Simulation summary

LiMg2Tl [Fm-3m], r2SCAN structure
functional: HSE06 + Boltzmann transport with a constant mean free path
remark: the same calculation in r2SCAN missed its lab check; the lattice has imaginary phonons at 295 K in one or more functionals
ordinary R$_{H}$ at 295 K (low-field limit, negative if electron-like): -0.352 ×10⁻¹⁰ m³/C

1T-HfTe$_{2}$, structure optimized with r2SCAN
functional: r²SCAN + Boltzmann transport with a constant mean free path
remark: this method missed its lab check; without dispersion, so weakly bound layers or chains may lie too far apart; its Fermi surface is small, so slight doping could change this greatly; it has a gap, or nearly one, in some functional, so may be no metal; the lattice has imaginary phonons at 295 K in one or more functionals; the mean Hall coefficient's sign depends on the scattering that is assumed; so anisotropic that a polycrystal's value can lie far from the mean
low-field ordinary Hall constant at 295 K for a field applied along the a direction (positive if hole-like): -421 ×10⁻¹⁰ m³/C
weak-field ordinary Hall constant at 295 K for a c-axis field (positive if hole-like): 280 ×10⁻¹⁰ m³/C
direction-averaged ordinary low-field Hall coefficient R$_{H}$ at 295 K (negative for electrons): -187 ×10⁻¹⁰ m³/C

CaPtSi [Pnma], r2SCAN structure, axes b < a < c
functional: HSE06 + Boltzmann transport with a constant mean free path
remark: the same calculation in r2SCAN missed its lab check; a component's sign depends on the scattering that is assumed
low-field ordinary Hall constant at 295 K for a field applied along the a direction (positive if hole-like): 2.68 ×10⁻¹⁰ m³/C
ordinary low-field Hall coefficient R$_{H}$ for B ∥ b at 295 K (negative for electrons): -1.38 ×10⁻¹⁰ m³/C
weak-field ordinary Hall constant at 295 K for a c-axis field (positive if hole-like): -2.02 ×10⁻¹⁰ m³/C
direction-averaged ordinary low-field Hall coefficient R$_{H}$ at 295 K (negative for electrons): -0.239 ×10⁻¹⁰ m³/C

ZrRu3C [Pm-3m], r2SCAN structure
functional: r²SCAN + Boltzmann transport with a constant mean free path
remark: this method missed its lab check; the mean Hall coefficient's sign depends on the scattering that is assumed; the bands' parts of the mean Hall coefficient nearly cancel, so unequal scattering could change even its sign
ordinary R$_{H}$ at 295 K (low-field limit, negative if electron-like): -0.242 ×10⁻¹⁰ m³/C

antiperovskite Ni$_{3}$InN, structure optimized with r2SCAN
functional: r²SCAN + Boltzmann transport with a constant relaxation time
remark: this method missed its lab check on Hall coefficients for a constant mean free path
ordinary R$_{H}$ at 295 K (low-field limit, negative if electron-like): 7.39 ×10⁻¹⁰ m³/C

tetragonal SrPd$_{2}$Bi$_{2}$ [P4/nmm], structure optimized with r2SCAN
functional: r²SCAN + Boltzmann transport with a constant mean free path
remark: this method missed its lab check; without dispersion, so weakly bound layers or chains may lie too far apart; a component's sign depends on the scattering that is assumed; so anisotropic that a polycrystal's value can lie far from the mean
low-field ordinary Hall constant at 295 K for a field applied along the a direction (positive if hole-like): 3.18 ×10⁻¹⁰ m³/C
weak-field ordinary Hall constant at 295 K for a c-axis field (positive if hole-like): 1.16 ×10⁻¹⁰ m³/C
direction-averaged ordinary low-field Hall coefficient R$_{H}$ at 295 K (negative for electrons): 2.50 ×10⁻¹⁰ m³/C

Lu3Ni7B2 [P63/mmc], r2SCAN structure
functional: LAK + Boltzmann transport with a constant mean free path
remark: the same calculation in r2SCAN missed its lab check
low-field ordinary Hall constant at 295 K for a field applied along the a direction (positive if hole-like): -3.63 ×10⁻¹⁰ m³/C
weak-field ordinary Hall constant at 295 K for a c-axis field (positive if hole-like): 0.895 ×10⁻¹⁰ m³/C
direction-averaged ordinary low-field Hall coefficient R$_{H}$ at 295 K (negative for electrons): -2.12 ×10⁻¹⁰ m³/C

Pd5TlAs [P4/mmm], r2SCAN structure
functional: HSE06 + Boltzmann transport with a constant mean free path
remark: the same calculation in r2SCAN missed its lab check; a component's sign depends on the scattering that is assumed
low-field ordinary Hall constant at 295 K for a field applied along the a direction (positive if hole-like): -2.30 ×10⁻¹⁰ m³/C
weak-field ordinary Hall constant at 295 K for a c-axis field (positive if hole-like): 6.74 ×10⁻¹⁰ m³/C
direction-averaged ordinary low-field Hall coefficient R$_{H}$ at 295 K (negative for electrons): 0.713 ×10⁻¹⁰ m³/C

hexagonal PbNbS$_{2}$ [P6$_{3}$/mmc], structure optimized with r2SCAN
functional: LAK + Boltzmann transport with a constant mean free path
remark: the same calculation in r2SCAN missed its lab check; so anisotropic that a polycrystal's value can lie far from the mean
low-field ordinary Hall constant at 295 K for a field applied along the a direction (positive if hole-like): 11.0 ×10⁻¹⁰ m³/C
weak-field ordinary Hall constant at 295 K for a c-axis field (positive if hole-like): 7.23 ×10⁻¹⁰ m³/C
direction-averaged ordinary low-field Hall coefficient R$_{H}$ at 295 K (negative for electrons): 9.74 ×10⁻¹⁰ m³/C

tetragonal Hf$_{2}$Ga [I4/mcm], structure optimized with r2SCAN
functional: PBEsol + Boltzmann transport with a constant mean free path
remark: the same calculation in r2SCAN missed its lab check
low-field ordinary Hall constant at 295 K for a field applied along the a direction (positive if hole-like): 0.101 ×10⁻¹⁰ m³/C
weak-field ordinary Hall constant at 295 K for a c-axis field (positive if hole-like): 7.09 ×10⁻¹⁰ m³/C
direction-averaged ordinary low-field Hall coefficient R$_{H}$ at 295 K (negative for electrons): 2.43 ×10⁻¹⁰ m³/C

L21 Ni$_{2}$HfGa, structure optimized with r2SCAN
functional: r²SCAN + Boltzmann transport with a constant relaxation time
remark: this method missed its lab check on Hall coefficients for a constant mean free path; the mean Hall coefficient's sign depends on the scattering that is assumed
ordinary R$_{H}$ at 295 K (low-field limit, negative if electron-like): 0.523 ×10⁻¹⁰ m³/C

TaMo2B2 [P4/mbm], r2SCAN structure
functional: HSE06 + Boltzmann transport with a constant relaxation time
remark: the same calculation in r2SCAN missed its lab check on Hall coefficients for a constant mean free path
low-field ordinary Hall constant at 295 K for a field applied along the a direction (positive if hole-like): -2.93 ×10⁻¹⁰ m³/C
weak-field ordinary Hall constant at 295 K for a c-axis field (positive if hole-like): -4.23 ×10⁻¹⁰ m³/C
direction-averaged ordinary low-field Hall coefficient R$_{H}$ at 295 K (negative for electrons): -3.36 ×10⁻¹⁰ m³/C

LuNiGe [Pnma], r2SCAN structure, axes b < a < c
functional: r²SCAN+SOC + Boltzmann transport with a constant mean free path
remark: the same calculation in r2SCAN missed its lab check; so anisotropic that a polycrystal's value can lie far from the mean
low-field ordinary Hall constant at 295 K for a field applied along the a direction (positive if hole-like): 3.83 ×10⁻¹⁰ m³/C
ordinary low-field Hall coefficient R$_{H}$ for B ∥ b at 295 K (negative for electrons): 1.67 ×10⁻¹⁰ m³/C
weak-field ordinary Hall constant at 295 K for a c-axis field (positive if hole-like): 2.38 ×10⁻¹⁰ m³/C
direction-averaged ordinary low-field Hall coefficient R$_{H}$ at 295 K (negative for electrons): 2.63 ×10⁻¹⁰ m³/C

monoclinic SrHg$_{2}$Sn$_{2}$ [C2/m], r2SCAN-relaxed structure, b < c < a
functional: HSE06 + Boltzmann transport with a constant mean free path
remark: the same calculation in r2SCAN missed its lab check; a component's sign depends on the scattering that is assumed
direction-averaged ordinary low-field Hall coefficient R$_{H}$ at 295 K (negative for electrons): -1.38 ×10⁻¹⁰ m³/C

orthorhombic LuIrSi [Pnma], r2SCAN-relaxed structure, b < a < c
functional: r²SCAN + Boltzmann transport with a constant relaxation time
remark: this method missed its lab check on Hall coefficients for a constant mean free path; the mean Hall coefficient's sign depends on the scattering that is assumed
low-field ordinary Hall constant at 295 K for a field applied along the a direction (positive if hole-like): 5.20 ×10⁻¹⁰ m³/C
ordinary low-field Hall coefficient R$_{H}$ for B ∥ b at 295 K (negative for electrons): 2.42 ×10⁻¹⁰ m³/C
weak-field ordinary Hall constant at 295 K for a c-axis field (positive if hole-like): -4.01 ×10⁻¹⁰ m³/C
direction-averaged ordinary low-field Hall coefficient R$_{H}$ at 295 K (negative for electrons): 1.21 ×10⁻¹⁰ m³/C

rhombohedral MgZr$_{2}$ [R-3m], structure optimized with r2SCAN
functional: PBEsol + Boltzmann transport with a constant relaxation time
remark: the same calculation in r2SCAN missed its lab check on Hall coefficients for a constant mean free path; the mean Hall coefficient's sign depends on the scattering that is assumed; so anisotropic that a polycrystal's value can lie far from the mean
low-field ordinary Hall constant at 295 K for a field applied along the a direction (positive if hole-like): -3.72 ×10⁻¹⁰ m³/C
weak-field ordinary Hall constant at 295 K for a c-axis field (positive if hole-like): -5.26 ×10⁻¹⁰ m³/C
direction-averaged ordinary low-field Hall coefficient R$_{H}$ at 295 K (negative for electrons): -4.23 ×10⁻¹⁰ m³/C

hexagonal Hf$_{5}$Si$_{3}$ [P6$_{3}$/mcm], structure optimized with r2SCAN
functional: r²SCAN + Boltzmann transport with a constant relaxation time
remark: this method missed its lab check on Hall coefficients for a constant mean free path; the mean Hall coefficient's sign depends on the scattering that is assumed
low-field ordinary Hall constant at 295 K for a field applied along the a direction (positive if hole-like): -0.819 ×10⁻¹⁰ m³/C
weak-field ordinary Hall constant at 295 K for a c-axis field (positive if hole-like): 6.42 ×10⁻¹⁰ m³/C
direction-averaged ordinary low-field Hall coefficient R$_{H}$ at 295 K (negative for electrons): 1.59 ×10⁻¹⁰ m³/C

trigonal ZrCu$_{2}$P$_{2}$ [P-3m1]
functional: r²SCAN + Boltzmann transport with electron-phonon scattering
remark: this method missed its lab check on Hall coefficients for a constant mean free path
low-field ordinary Hall constant at 295 K for a field applied along the a direction (positive if hole-like): -3.72 ×10⁻¹⁰ m³/C
weak-field ordinary Hall constant at 295 K for a c-axis field (positive if hole-like): 26.4 ×10⁻¹⁰ m³/C
direction-averaged ordinary low-field Hall coefficient R$_{H}$ at 295 K (negative for electrons): 6.30 ×10⁻¹⁰ m³/C
phonon-limited Hall mobility at 295 K from direction-averaged transport coefficients: 28 cm²/Vs

cubic YB$_{12}$ [Fm-3m], structure optimized with r2SCAN
functional: LAK + Boltzmann transport with a constant mean free path
remark: the same calculation in r2SCAN missed its lab check
ordinary R$_{H}$ at 295 K (low-field limit, negative if electron-like): -4.74 ×10⁻¹⁰ m³/C

hexagonal LiCaPb [P-6m2], structure optimized with r2SCAN
functional: LAK + Boltzmann transport with a constant relaxation time
remark: the same calculation in r2SCAN missed its lab check on Hall coefficients for a constant mean free path
low-field ordinary Hall constant at 295 K for a field applied along the a direction (positive if hole-like): 19.9 ×10⁻¹⁰ m³/C
weak-field ordinary Hall constant at 295 K for a c-axis field (positive if hole-like): 18.1 ×10⁻¹⁰ m³/C
direction-averaged ordinary low-field Hall coefficient R$_{H}$ at 295 K (negative for electrons): 19.3 ×10⁻¹⁰ m³/C

orthorhombic ScNiSn [Pnma], r2SCAN-relaxed structure, b < a < c
functional: HSE06 + Boltzmann transport with a constant relaxation time
remark: the same calculation in r2SCAN missed its lab check on Hall coefficients for a constant mean free path; so anisotropic that a polycrystal's value can lie far from the mean
low-field ordinary Hall constant at 295 K for a field applied along the a direction (positive if hole-like): 7.27 ×10⁻¹⁰ m³/C
ordinary low-field Hall coefficient R$_{H}$ for B ∥ b at 295 K (negative for electrons): 0.688 ×10⁻¹⁰ m³/C
weak-field ordinary Hall constant at 295 K for a c-axis field (positive if hole-like): 2.41 ×10⁻¹⁰ m³/C
direction-averaged ordinary low-field Hall coefficient R$_{H}$ at 295 K (negative for electrons): 3.45 ×10⁻¹⁰ m³/C

B2 LuZn [Pm-3m]
functional: RPBE + Boltzmann transport with electron-phonon scattering
remark: the same calculation in r2SCAN missed its lab check on Hall coefficients for a constant mean free path
ordinary R$_{H}$ at 295 K (low-field limit, negative if electron-like): -0.895 ×10⁻¹⁰ m³/C
295 K carrier Hall mobility (phonon scattering only): 4.5 cm²/Vs

tetragonal YCu$_{2}$Si$_{2}$ [I4/mmm], structure optimized with r2SCAN
functional: LAK + Boltzmann transport with a constant mean free path
remark: the same calculation in r2SCAN missed its lab check
low-field ordinary Hall constant at 295 K for a field applied along the a direction (positive if hole-like): 3.93 ×10⁻¹⁰ m³/C
weak-field ordinary Hall constant at 295 K for a c-axis field (positive if hole-like): 2.42 ×10⁻¹⁰ m³/C
direction-averaged ordinary low-field Hall coefficient R$_{H}$ at 295 K (negative for electrons): 3.43 ×10⁻¹⁰ m³/C

orthorhombic LiCa$_{2}$Si$_{3}$ [Pnnm], r2SCAN-relaxed structure, c < a < b
functional: HSE06 + Boltzmann transport with a constant mean free path
remark: the same calculation in r2SCAN missed its lab check; so anisotropic that a polycrystal's value can lie far from the mean; numerically unsure, as it hardly conducts in one direction
low-field ordinary Hall constant at 295 K for a field applied along the a direction (positive if hole-like): 1.07 ×10⁻¹⁰ m³/C
ordinary low-field Hall coefficient R$_{H}$ for B ∥ b at 295 K (negative for electrons): 13.3 ×10⁻¹⁰ m³/C
weak-field ordinary Hall constant at 295 K for a c-axis field (positive if hole-like): 16.8 ×10⁻¹⁰ m³/C
direction-averaged ordinary low-field Hall coefficient R$_{H}$ at 295 K (negative for electrons): 10.4 ×10⁻¹⁰ m³/C

YRu4Sn6 [I-42m], r2SCAN structure
functional: r²SCAN+SOC + Boltzmann transport with a constant relaxation time
remark: the same calculation in r2SCAN missed its lab check on Hall coefficients for a constant mean free path
low-field ordinary Hall constant at 295 K for a field applied along the a direction (positive if hole-like): 4.30 ×10⁻¹⁰ m³/C
weak-field ordinary Hall constant at 295 K for a c-axis field (positive if hole-like): 18.0 ×10⁻¹⁰ m³/C
direction-averaged ordinary low-field Hall coefficient R$_{H}$ at 295 K (negative for electrons): 8.88 ×10⁻¹⁰ m³/C

tetragonal YCo$_{2}$Si$_{2}$ [I4/mmm], structure optimized with r2SCAN
functional: r²SCAN+SOC + Boltzmann transport with a constant mean free path
remark: the same calculation in r2SCAN missed its lab check; a component's sign depends on the scattering that is assumed
low-field ordinary Hall constant at 295 K for a field applied along the a direction (positive if hole-like): 3.41 ×10⁻¹⁰ m³/C
weak-field ordinary Hall constant at 295 K for a c-axis field (positive if hole-like): -3.30 ×10⁻¹⁰ m³/C
direction-averaged ordinary low-field Hall coefficient R$_{H}$ at 295 K (negative for electrons): 1.17 ×10⁻¹⁰ m³/C

tetragonal Zr$_{5}$Ni$_{4}$Al [P4/m], structure optimized with r2SCAN
functional: r²SCAN + Boltzmann transport with a constant relaxation time
remark: this method missed its lab check on Hall coefficients for a constant mean free path
low-field ordinary Hall constant at 295 K for a field applied along the a direction (positive if hole-like): 2.95 ×10⁻¹⁰ m³/C
weak-field ordinary Hall constant at 295 K for a c-axis field (positive if hole-like): 3.79 ×10⁻¹⁰ m³/C
direction-averaged ordinary low-field Hall coefficient R$_{H}$ at 295 K (negative for electrons): 3.23 ×10⁻¹⁰ m³/C

LiMgAuSn [F-43m], r2SCAN structure
functional: r²SCAN + Boltzmann transport with a constant relaxation time
remark: this method missed its lab check on Hall coefficients for a constant mean free path; the lattice has imaginary phonons at 295 K in one or more functionals
ordinary R$_{H}$ at 295 K (low-field limit, negative if electron-like): 13.0 ×10⁻¹⁰ m³/C

L21 Pd$_{2}$ScAl, structure optimized with r2SCAN
functional: r²SCAN+SOC + Boltzmann transport with a constant relaxation time
remark: the same calculation in r2SCAN missed its lab check on Hall coefficients for a constant mean free path; the lattice has imaginary phonons at 295 K in one or more functionals
ordinary R$_{H}$ at 295 K (low-field limit, negative if electron-like): 0.572 ×10⁻¹⁰ m³/C

Zr2Ag [I4/mmm]
functional: PBEsol + Boltzmann transport with electron-phonon scattering
remark: the same calculation in r2SCAN missed its lab check on Hall coefficients for a constant mean free path
low-field ordinary Hall constant at 295 K for a field applied along the a direction (positive if hole-like): 3.31 ×10⁻¹⁰ m³/C
weak-field ordinary Hall constant at 295 K for a c-axis field (positive if hole-like): 0.529 ×10⁻¹⁰ m³/C
direction-averaged ordinary low-field Hall coefficient R$_{H}$ at 295 K (negative for electrons): 2.39 ×10⁻¹⁰ m³/C
phonon-limited Hall mobility at 295 K from direction-averaged transport coefficients: 8.9 cm²/Vs

6R-CaGe2 [R-3m], r2SCAN structure
functional: r²SCAN + Boltzmann transport with a constant mean free path
remark: this method missed its lab check; the mean Hall coefficient's sign depends on the scattering that is assumed
low-field ordinary Hall constant at 295 K for a field applied along the a direction (positive if hole-like): -57.9 ×10⁻¹⁰ m³/C
weak-field ordinary Hall constant at 295 K for a c-axis field (positive if hole-like): -60.7 ×10⁻¹⁰ m³/C
direction-averaged ordinary low-field Hall coefficient R$_{H}$ at 295 K (negative for electrons): -58.8 ×10⁻¹⁰ m³/C

hexagonal Ta$_{2}$V$_{3}$Si [P6$_{3}$/mmc], structure optimized with r2SCAN
functional: r²SCAN+SOC + Boltzmann transport with a constant relaxation time
remark: the same calculation in r2SCAN missed its lab check on Hall coefficients for a constant mean free path
low-field ordinary Hall constant at 295 K for a field applied along the a direction (positive if hole-like): 3.92 ×10⁻¹⁰ m³/C
weak-field ordinary Hall constant at 295 K for a c-axis field (positive if hole-like): -1.19 ×10⁻¹⁰ m³/C
direction-averaged ordinary low-field Hall coefficient R$_{H}$ at 295 K (negative for electrons): 2.21 ×10⁻¹⁰ m³/C